Computed values

r2SCAN gives ScWB2 in Amm2 an electron-phonon coupling constant λ of 0.350 and an electronic MFP λ_e (T = 300 K) of 8.600 nm.

r2SCAN gives In in I4/mmm (biaxially strained by -1.5% in the (100) plane) an electron-phonon coupling constant λ of 1.106 and an electronic MFP λ_e (T = 300 K) of 7.959 nm. As measured, unstrained In (I4/mmm) has an electron–phonon coupling constant of 0.81 (empirical value).

r2SCAN gives Ir2RhAg in Pmm2 an electron-phonon coupling constant λ of 0.372 and an electronic MFP λ_e (T = 300 K) of 5.636 nm.

r2SCAN predicts that NiCu3 in Pm-3m has an electron-phonon coupling constant λ of 0.104 and an electronic MFP λ_e (T = 300 K) of 27.95 nm.

r2SCAN gives TaW₂Mo in Pm an electron-phonon coupling constant λ of 0.172 and an electronic MFP λ_e (T = 300 K) of 26.34 nm.

r2SCAN gives ZrTa₃B₄ in Pmm2 an electron-phonon coupling constant λ of 0.253 and an electronic MFP λ_e (T = 300 K) of 12.78 nm.

r2SCAN gives ZrTaRu2 in Fm-3m (remark: doubtful: two programs disagree under PBEsol) an electron-phonon coupling constant λ of 0.812.

PBEsol gives ZrTaMo₂ in Fm3̄m (lattice fixed to that of ZrTaNb₂) an electron-phonon coupling constant λ of 0.844 and an electronic MFP λ_e (T = 300 K) of 3.861 nm.

PBEsol predicts that L12 YAl₃ in Pm3̄m has an electron-phonon coupling constant λ of 0.241 and an electronic MFP λ_e (T = 300 K) of 18.41 nm.

r2SCAN predicts that TaPt₂ in Cmcm has an electron-phonon coupling constant λ of 0.408 and an electronic MFP λ_e (T = 300 K) of 8.104 nm.

r2SCAN predicts that VMoN in Imma (lattice fixed to that of TiMoN) has an electron-phonon coupling constant λ of 0.549 and an electronic MFP λ_e (T = 300 K) of 3.064 nm.

r2SCAN predicts that CoCuAl₂ in Pmc2₁ has an electron-phonon coupling constant λ of 0.348 and an electronic MFP λ_e (T = 300 K) of 8.761 nm.